The (311) surface of SbSe2 (C2/m) was studied in r2SCAN+rVV10, where its surface energy γ equals 0.35 J/m2. A (10-11) slab of barium zirconium ruthenium oxide (Ba24Zr5RuO36) (P-3) was studied in r2SCAN, where its surface energy γ equals 0.81 J/m2.